{"formula": "W(110) with half a monolayer of O adsorbed at three-fold hollows in a (2×1) pattern", "case": "C atom (in C2H5Zn; bonded to 2 H, C and Zn) of the adsorbed product of the step ZnEt2 → ZnEt* + Et*, coverage 0.88 per nm²", "xc": "r2SCAN on r2SCAN+rVV10 geometries", "remark": "the product may have lower forms", "ground-state QTAIM charge of C [e]": -0.31, "Bader charge on C in the core-hole state, including the charge of the hole [e]": -1.12, "number of electrons gained by the adsorbate on core-hole formation from Bader analysis, which overestimates the charge transfer": 0.63}
{"formula": "amorphous In-Ga-Zn-O (In:Ga:Zn = 5:1:3)", "case": "O atom (bonded to 4 In; 3.04 Å from the defect) at interstitial H (charge -1; as H on metal; nearest metals In at 2.0 Å, In at 2.0 Å, Zn at 2.6 Å, Zn at 3.0 Å and Ga at 3.2 Å)", "xc": "r²SCAN", "remark": "not checked against measurements; a learned potential made the glass; usually not the lowest form at this charge; without the cell's charged background, about 0.2 eV higher per unit of positive charge; with the core hole its sign may differ", "initial-state O 1s core-level binding energy shift relative to the O average in the defect-free film [eV]": 0.20, "change in the atom's initial-state O 1s binding energy on introducing the defect [eV]": -0.07}
{"formula": "amorphous Ga-Zn oxide (Ga:Zn = 1:5)", "case": "O atom (bonded to 1 Ga and 3 Zn at 1.84 to 2.14 Å) (the higher in coupling of 2 such), defect-free, quenched sample 3", "xc": "HSE06 on r2SCAN geometries", "remark": "such values missed their lab check; a learned potential made the glass", "nuclear quadrupole coupling constant C_Q of ¹⁷O [MHz]": 3.24}
{"formula": "a-Al2O3 (7.2 OH/nm²)", "case": "N atom (in C12H33N4Zr; bonded to 2 C and Zr; one of 3 alike) of reacted Zr(NEtMe)4 (turned into C12H33N4Zr (with H from the slab, on O)), coverage 0.45 per nm²", "xc": "PBEsol ΔSCF on r2SCAN+rVV10 geometries", "remark": "its lab check passed, but had no case like this; one small patch, and a learned potential made the glass; the surface is metastable, as it has a lower form; other products may be lower", "EB(N 1s) (adsorbate-free surface E_vac = 0, calibrated to one experimental line) [eV]": 402.99}
{"formula": "Si3H8(a) → SiH3SiH2(a) + SiH3(a) on Si-terminated NbSi2(10-12) with 7.8 adsorbed CH3 per nm²", "case": "1.53 nm² cell", "xc": "harmonic transition-state theory on RPBE//rev-vdW-DF2", "remark": "the surface itself rearranges; the layer rearranges into a higher form than its reference, and a lower one may exist; the saddle has no imaginary mode on a rigid slab; may include a further rebuilding of the surface; further bonds break past the saddle", "log10 kb (s⁻¹ per site, unit coverages) at 300 °C": 1.2}
{"formula": "SiO2(101) (α-cristobalite, 4.9 single silanols/nm²)", "case": "band of the Ru-C stretch of CH2 bonded to C and Ru (mixed with the skeletal bend at C bonded to three C and Ru; 2 modes per cell) at the reacting site after the step O-H* + Ru(EtCp)(dmpd) → O-Ru(dmpd)* + EtCpH (dmpd = 2,4-dimethylpentadienyl), 1.6 nm² cell", "xc": "PBEsol", "remark": "such values missed their lab check in r2SCAN+rVV10; the product may have lower forms", "intensity-weighted band centre (harmonic) [cm-1]": 488}
{"formula": "amorphous InGaZnO4 with a surface OH density of 6.9 nm⁻²", "case": "band of the N-H stretch of hydrogen-bonded NH bonded to C and Si (one mode per cell) at the reacting site before the step O-SiH2(NHtBu)* + H2O → O-SiH2(OH)* + tBuNH2 (earlier: SiH2(NHtBu)2 binds at O-H and loses NHtBu as tBuNH2), 1.2 nm² cell", "xc": "PBEsol", "remark": "not checked against measurements; one small patch, and a learned potential made the glass; rough, from few k-points", "sum of the two in-plane components of the infrared intensity per cell [km/mol]": 39}
{"formula": "bilayer of MoSiGeN4 (N-Si-N-Mo-N-Ge-N from the bottom) on WSi2N4 in AbBcBbA BaAcAaB stacking", "case": "sites lettered from the bottom, anions in capitals, strained to a common lattice", "xc": "HSE06-D3(BJ) on r2SCAN+rVV10 geometries", "remark": "not checked against measurements", "electrostatic potential jump from the vacuum below to the vacuum above [mV]": -582.5}